DFT results

C10H14O4Pt (P-1) (at 1.5 GPa) was studied in HSE06+D3, where its CBM effective mass equals 2.35 m_e.

LiZrIrSi (F-43m, cubic) was studied in WC, where its CBM effective mass equals 0.44 m_e.

Within r²SCAN+rVV10, ordered Mg0.25Hg0.75S (R3m, rhombohedral) is found to have a CBM effective mass of 0.05 m_e.

Hf2Sn3S6Se4 (P3m1, trigonal) (pressure: 1 GPa) was studied in SCAN+rVV10, where its CBM effective mass equals 0.53 m_e.

Within rev-vdW-DF2, sulfur (P-1, triclinic) (remark: doubtful) is found to have a CBM effective mass of 1.05 m_e.

Ca2TiO4 (P4_122, tetragonal) (+1% [001] uniaxial strain) was studied in r²SCAN, where its CBM effective mass equals 1.45 m_e.

Within HSE, BeZrIrAl (F-43m) is found to have a CBM effective mass of 1.27 m_e.

Within r²SCAN, Pb3Zn4Se7 (Cm, monoclinic) is found to have a CBM effective mass of 0.70 m_e.

Within LDA, C14H12Br4 (P-1, triclinic) is found to have a CBM effective mass of 1.17 m_e.

Within r²SCAN+D3(BJ), C18H8N4O2 (C2/m, monoclinic) (remark: doubtful) is found to have a CBM effective mass of 1.46 m_e.

silica (Cc, monoclinic) was studied in HSE, where its CBM effective mass equals 0.57 m_e. Experiment gives SiO2 (amorphous) an electron mass of 0.5 m_e (film, tunnelling effective mass, thermally grown thin oxide, Fowler-Nordheim tunnelling).

Within TASK, hafnium disulfide (Pca2_1, orthorhombic) is found to have a CBM effective mass of 0.79 m_e.

Within r²SCAN, LiClF6 (R-3, rhombohedral) (remark: doubtful) is found to have a CBM effective mass of 4.85 m_e.

CaSnZn2O4 (Pmm2, orthorhombic) was studied in r²SCAN, where its CBM effective mass equals 0.57 m_e.

CsHI2 (I4/mcm, tetragonal) (-1% [100] uniaxial strain) was studied in r²SCAN+SOC, where its CBM effective mass equals 0.68 m_e.

β-aluminum titanate was studied in LDA, where its CBM effective mass equals 2.39 m_e.

Within HSE06+D3(BJ), C6Al2Cl10N2S4 (P-1, triclinic) (pressure: 2 GPa) (remark: doubtful) is found to have a CBM effective mass of 2.05 m_e.

Within GGA-PBEsol, MgScNO (Pbcm) (at 6 GPa) is found to have a CBM effective mass of 0.59 m_e.

KCuC2 (P4/mmm, tetragonal) was studied in LDA, where its CBM effective mass equals 0.56 m_e.

Within mBEEF, C4H6N2S3 (P2_1/c, monoclinic) (remark: doubtful) is found to have a CBM effective mass of 3.28 m_e.

hydrogen bromide phase III (Cmc2_1, orthorhombic) ((001) in-plane biaxial strain of -2.4%) was studied in rev-vdW-DF2, where its CBM effective mass equals 0.36 m_e.

Within WC, La3Au3AsP2H3 (R3, rhombohedral) is found to have a CBM effective mass of 0.16 m_e.

cubic barium zirconate (Pm-3m, cubic) ((110) in-plane biaxial strain of -1%) was studied in GGA-PBEsol, where its CBM effective mass equals 0.48 m_e.

Within r²SCAN+D3(BJ), InSH (Pm, monoclinic) (-1% [001] uniaxial strain) is found to have a CBM effective mass of 0.33 m_e.